compound, space group, functional, volume [Å³/atom]
BeBP3, I4_1md, r²SCAN, 13.9
W5AuBi, Pm, r²SCAN, 18.8